First-principles data

HSE06 ΔSCF on r²SCAN+rVV10 geometries predicts that a surface Hf atom (bonded to 6 O, and to N of the adsorbate; 1.3 Å below the adsorbate-free surface's top heavy atom; one of 3 alike) beside the adsorbed product of the step ZrCp(NMe2)3 → Zr(C5H5)(NMe2)2* + NMe2* on bare monoclinic HfO2(-111) (coverage 0.76 per nm²) (remark: its lab check passed, but had no case like this; the product may have lower forms; less sure for a transition metal in a compound) has a core-level Hf 4f7/2 binding-energy shift (relative to the substrate's own line) of 0.00 eV.